Computed values

crystal & space group & case & method & remark & lanthanum-139 principal hyperfine constant closest to zero [MHz] & intermediate-magnitude principal value of the HFC tensor A(¹³⁹La) [MHz] & lanthanum-139 principal hyperfine constant A$_{zz}$ (largest in magnitude) [MHz] \\
\hline
hexagonal lanthanum sesquioxide & P-3m1, #164 & Ge replacing La adjacent to Y replacing La (GeLa–YLa), charge 0, spin 1/2, about Cs symmetry, nucleus: La with 7 O at 2.34 to 2.70 Å, 3.45 Å from the atom with the most spin, mean of 2 alike & HSE & this charge is never the stable one; the isotropic part lacks core polarization & 15.4 & 15.8 & 17.8 \\